r²SCAN gives Ca8Rh2Sn in C2/m a formation energy of -0.4 eV/atom.
r²SCAN+rVV10 predicts that Y4IrTeSe2 in P2/m has a formation energy of -1.6 eV/atom.
r²SCAN gives TiCo4Cu in F-43m a formation energy of -0.1 eV/atom.
r²SCAN gives Ca2Pt3AlSi4 in P-4m2 a formation energy of -0.9 eV/atom.
r²SCAN+U gives Mg2FeMoO6 in P1 a formation energy of -2.3 eV/atom.
r²SCAN gives Sc2VInC in P4/mmm a formation energy of -0.6 eV/atom.
r²SCAN predicts that Cs2Au2Si in C2/c has a formation energy of -0.2 eV/atom.
r²SCAN+rVV10 gives KBiMgI6 in P312 a formation energy of -1.0 eV/atom.
r²SCAN+rVV10 predicts that Na3CeU3Se8 in R-3m has a formation energy of -1.6 eV/atom.
r²SCAN+rVV10 gives Th2Al2Se in R-3m a formation energy of -1.0 eV/atom.
r²SCAN predicts that ZnSO4 (zinc(II) sulfate) in I-4 has a formation energy of -1.6 eV/atom. In the lab, ZnSO4 (phase not stated) shows a formation enthalpy of -982.8 kJ/mol (298 K, anhydrous).
r²SCAN predicts that Mg2PdPt5 in Pbam has a formation energy of -0.6 eV/atom.
r²SCAN predicts that Ba2MgZn3Si4 in P-4m2 has a formation energy of -0.3 eV/atom.
r²SCAN+rVV10 gives PuBr2Cl6 in C2/c a formation energy of -1.2 eV/atom.
r²SCAN gives LiNbSiO5 in C2/c a formation energy of -2.9 eV/atom.
r²SCAN gives Hf2Pt2InSb in I-42d a formation energy of -1.0 eV/atom.
r²SCAN+rVV10 gives γ-CaCl2·4H2O a formation energy of -1.4 eV/atom. Experiment gives CaCl2(H2O)4 (P-1) a formation enthalpy of -480.3 kcal/mol (298 K).
r²SCAN gives Co14NiPt in Amm2 a formation energy of 0.0 eV/atom.
r²SCAN predicts that ScHf3Ga12 in P4mm has a formation energy of -0.4 eV/atom.
r²SCAN predicts that Pd5Pt2Au5 in C2/m has a formation energy of -0.1 eV/atom.
r²SCAN predicts that LaCo2In5 in Immm has a formation energy of -0.2 eV/atom.
r²SCAN+rVV10 predicts that C12H14N10O in P-1 has a formation energy of -0.2 eV/atom.
r²SCAN predicts that YCoRhGe2 in I-4m2 has a formation energy of -0.7 eV/atom.
r²SCAN+U+rVV10 gives CsRb2MoCl6 in Pmmn a formation energy of -1.9 eV/atom.
r²SCAN predicts that MgIr2Al in P4/mmm has a formation energy of -0.8 eV/atom.
r²SCAN+rVV10 predicts that La4SiAsTe2 in P2/m has a formation energy of -1.7 eV/atom.
r²SCAN+rVV10 gives La6Sb2PSe3 in C2/m a formation energy of -2.0 eV/atom.
r²SCAN predicts that Pd9AlSn2 in P4/mmm has a formation energy of -0.5 eV/atom.
r²SCAN predicts that La8CoRhIr2 in P2/m has a formation energy of -0.5 eV/atom.
r²SCAN predicts that NdP5 in P2_1/m has a formation energy of -0.7 eV/atom.
r²SCAN predicts that Mg2In2Sn3 in Cmmm has a formation energy of 0.0 eV/atom.
r²SCAN predicts that Zr5Ta in Cm has a formation energy of 0.1 eV/atom.